tricalcium tungstate (#14), +0.5% biaxial strain parallel to (100) by Hartree-Fock -> calculated min. direct gap 13.08 eV
Ti4Mo (I4/m), +0.5% uniaxial strain along [100] by PBEsol -> DOS within ~0.2 eV of EF 1.550 states/eV per atom, strain energy Es 0.082 meV atom⁻¹, longitudinal stress in uniaxial tension (+) or compression (−) 0.546 GPa
hexagonal dilithium peroxide (#194), uniaxial [1-100] strain of +1.5% by GLLB-SC (remark: doubtful) -> hole effective mass (harmonic mean over directions) 2.992 m₀
Pb₄N₂Se (#63) by PBEsol -> DOS within ~0.4 eV of EF 0.186 states/eV per atom
CaIn2O4 (Fd-3m) by r2SCAN -> arithmetic mean of the Voigt and Reuss shear moduli 40.22 GPa, VRH-averaged elastic modulus E 109.8 GPa, stiffness matrix element C11 165.2 GPa, stiffness matrix element C12 121.6 GPa, stiffness matrix element C44 60.59 GPa
SnSi7C2 (Cm), +0.8% biaxial strain in the (001) plane by PBEsol -> atomic volume 17 Å^3/atom
Ta₂Co₃Al (#123) by r2SCAN -> atomic volume 13 Å^3/atom
Y₃TiCo₈ (#160) by SevenNet-l3i5 (machine-learned potential) -> atomic volume 14 Å^3/atom
ReZrSe4 (Cmmm) by r²SCAN+rVV10 -> calculated bandgap energy 0.0 eV
Nb₄Co₃Ni₃Cu₂ (#6), -0.8% biaxial strain parallel to (001) by r²SCAN+SOC -> DOS within ~0.4 eV of EF 1.156 states/eV per atom
Zr₄Cu₃ (#139) by SOGGA -> DOS within ~0.2 eV of EF 0.625 states/eV per atom
Ca2SO (Pmma) by MACE-MPA-0 (machine-learned potential) -> ΔHf -2.3 eV atom⁻¹
PbGe₃Se₆ (#6) by MVS -> calculated bandgap energy 0.0 eV
AsOF (#4) by QSGW -> calculated bandgap energy 6.9 eV
TaNbCo₅Ni (#123) by r²SCAN+rVV10 (remark: doubtful: it includes the strain energy of another functional's geometry) -> ΔHf -0.1 eV atom⁻¹
Na₄Ga₃Ge (#25) by MS0 (remark: doubtful: it includes the strain energy of another functional's geometry) -> ΔHf 0.0 eV atom⁻¹